First-principles data

r2SCAN gives Sn₃InTe₄ (P4/mmm) a calculated band gap of 0.00 eV.
r2SCAN gives TaTi₇C₈ (Fm3̄m) a bulk modulus of 273 GPa.